Within transition-state theory on optB88-vdW//r2SCAN+rVV10, tetrakis(tert-butoxo)hafnium adsorbed on a full inhibitor layer of acetic acid (bound by AcOH → C2H3O2* + ½ H2; 6.7 per nm²) on clean Cu(111) (1.48 nm² supercell, gas pressure 10 Pa) (remark: not checked against measurements; with estimated vibrations) is found to have a log10(θ) at adsorption-desorption equilibrium for the intact molecule, 250 °C, reactions ignored of -8.9. Within transition-state theory on optB88-vdW//r2SCAN+rVV10, (ethylcyclopentadienyl)(pyrrolyl)ruthenium adsorbed on a full inhibitor layer of acetic acid (bound by AcOH → C2H3O2* + ½ H2; 7.6 per nm²), less one molecule per cell, on clean Ru(0001) (1.57 nm² supercell, gas pressure 10 Pa) (remark: not checked against measurements; with estimated vibrations) is found to have a log10(θ) at adsorption-desorption equilibrium for the intact molecule, 250 °C, reactions ignored of -7.4. Bis(ethylcyclopentadienyl)ruthenium adsorbed on a full inhibitor layer of benzotriazole (bound by benzotriazole + NH2* → C6H4N3* + NH3; 3.4 per nm²) on amorphous Si₃N₄ surface with 4.3 NH₂ nm⁻² and 4.3 NH nm⁻² (1.16 nm² supercell, gas pressure 10 Pa) was studied in transition-state theory on r2SCAN+rVV10 (remark: not checked against measurements; one patch of a glass that a learned potential made; the slab has a lower form; with estimated vibrations), where its log10(θ) at adsorption-desorption equilibrium for the intact molecule, 250 °C, reactions ignored equals -8.4. H2 adsorbed on Si(100)-(2×1), with one H on each dimer atom, carrying the product of Si-H* + RuCpEt(CO)2 → Si-RuEt(CO)2* + CpH (1.18 nm² supercell, gas pressure 10 Pa) was studied in transition-state theory on r2SCAN+rVV10 (remark: not checked against measurements; includes a rearrangement of the surface), where its log10(θ) at adsorption-desorption equilibrium for the intact molecule, 250 °C, reactions ignored equals -3.1. MoOCl4 adsorbed on a full inhibitor layer of (dimethylamino)trimethylsilane (bound by SiMe3(NMe2) + H* → SiC3H9* + C2H7N; 2.8 per nm²), less one molecule per cell, on amorphous SiO₂ with 4.1 OH per 100 Å² of surface (1.45 nm² supercell, gas pressure 10 Pa) was studied in transition-state theory on optB88-vdW//r2SCAN+rVV10 (remark: not checked against measurements; one patch of a glass that a learned potential made; the slab has a lower form; with estimated vibrations), where its log10(θ) at adsorption-desorption equilibrium for the intact molecule, 400 °C, reactions ignored equals -7.5. Within transition-state theory on optB88-vdW//r2SCAN+rVV10, (cyclopentadienyl)tris(dimethylamido)hafnium adsorbed on a full inhibitor layer of hexafluoroacetylacetone (enol) (bound by Hhfac → C5HO2F6* + ½ H2; 2.0 per nm²) on clean W(110) (1.48 nm² supercell, gas pressure 10 Pa) (remark: not checked against measurements; with estimated vibrations) is found to have a log10(θ) at adsorption-desorption equilibrium for the intact molecule, 250 °C, reactions ignored of -4.8. Tricarbonyl(trimethylenemethane)ruthenium adsorbed on a full inhibitor layer of butanethiol (bound by BuSH + OH* → C4H9S* + H2O; 5.2 per nm²), less one molecule per cell, on amorphous InGaZnO₄ with 6.9 OH per 100 Å² of surface (1.16 nm² supercell, gas pressure 10 Pa) was studied in transition-state theory on optB88-vdW//r2SCAN+rVV10 (remark: not checked against measurements; one patch of a glass that a learned potential made; the slab has a lower form; with estimated vibrations), where its log10(θ) at adsorption-desorption equilibrium for the intact molecule, 250 °C, reactions ignored equals -8.3. Bis(cyclopentadienyl)ruthenium adsorbed on hydroxylated monoclinic ZrO₂(1̄11) with 4.5 bridging OH nm⁻² (1.33 nm² supercell, gas pressure 10 Pa) was studied in transition-state theory on optB88-vdW//r2SCAN+rVV10 (remark: not checked against measurements), where its log10(θ) at adsorption-desorption equilibrium for the intact molecule, 250 °C, reactions ignored equals -4.9. Within transition-state theory on HSE06-D3(BJ)//r2SCAN+rVV10, HfCl4 adsorbed on a full inhibitor layer of acetic acid (bound by AcOH + OH* → C2H3O2* + H2O; 5.4 per nm²), less one molecule per cell, on amorphous Al₂O₃ with 7.2 OH per 100 Å² of surface (1.11 nm² supercell, gas pressure 10 Pa) (remark: not checked against measurements; one patch of a glass that a learned potential made; the reference layer relaxed to a lower form; the slab has a lower form; with estimated vibrations) is found to have a log10(θ) at adsorption-desorption equilibrium for the intact molecule, 250 °C, reactions ignored of 0.0. Within transition-state theory on rev-vdW-DF2//r2SCAN+rVV10, MoCl5 adsorbed on a full inhibitor layer of benzenethiol (bound by PhSH → C6H5S* + ½ H2; 2.8 per nm²), less one molecule per cell, on TiN (100), bare (1.78 nm² supercell, gas pressure 10 Pa) (remark: not checked against measurements; the inhibitors move aside, over an unknown barrier; with estimated vibrations) is found to have a log10(θ) at adsorption-desorption equilibrium for the intact molecule, 400 °C, reactions ignored of 0.0. Tricarbonyl(2,3-dimethylbutadiene)ruthenium adsorbed on amorphous HfO₂ with 6.7 OH per 100 Å² of surface (1.19 nm² supercell, gas pressure 10 Pa) was studied in transition-state theory on rev-vdW-DF2//r2SCAN+rVV10 (remark: not checked against measurements; one patch of a glass that a learned potential made), where its log10(θ) at adsorption-desorption equilibrium for the intact molecule, 250 °C, reactions ignored equals -6.9. TaCl5 adsorbed on a full inhibitor layer of butanethiol (bound by BuSH → C4H9S* + ½ H2; 5.9 per nm²) on bare Mo(110) (1.54 nm² cell, gas at 10 Pa) was studied in transition-state theory on rev-vdW-DF2//r2SCAN+rVV10 (remark: not checked against measurements; with estimated vibrations), where its log10(θ) at adsorption-desorption equilibrium for the intact molecule, 400 °C, reactions ignored equals -9.0. MoCl5 adsorbed on a full inhibitor layer of butylphosphonic acid (bound by BuPO3H2 + OH* → PC4H10O3* + H2O; 4.7 per nm²), less one molecule per cell, on amorphous Ta₂O₅ with 4.7 OH per 100 Å² of surface (1.27 nm² supercell, gas pressure 10 Pa) was studied in transition-state theory on optB88-vdW//r2SCAN+rVV10 (remark: not checked against measurements; one patch of a glass that a learned potential made; the reference layer relaxed to a lower form; the slab has a lower form; with estimated vibrations), where its log10(θ) at adsorption-desorption equilibrium for the intact molecule, 400 °C, reactions ignored equals -4.3. Within transition-state theory on rev-vdW-DF2//r2SCAN+rVV10, (2,4-dimethylpentadienyl)(ethylcyclopentadienyl)ruthenium adsorbed on AlN(0001) with 75% of the surface Al atoms bearing NH₂ and 25% bearing NH₃ (1.00 nm² supercell, gas pressure 10 Pa) (remark: not checked against measurements; crowded by its periodic images; the polar slab has an unscreened field) is found to have a log10(θ) at adsorption-desorption equilibrium for the intact molecule, 250 °C, reactions ignored of -8.0.